Computed values

Compound	Space group	Theory	Result
InIr2O6	No. 11	r2SCAN	NN Ir–O separation 1.95 Å; NN In–O separation 2.15 Å
KBeAs	No. 187	r2SCAN shifted to the HSE06 gap	calculated energy difference ΔE (absorption onset minus band gap) 0.91 eV; direct-transition absorption onset at α = 10 × 10⁴ cm⁻¹ 2.66 eV; direct absorption coefficient at 589 nm 0.76 per μm; η_max of an ideal 0.5 μm thick solar cell (direct transitions only) 15.0 %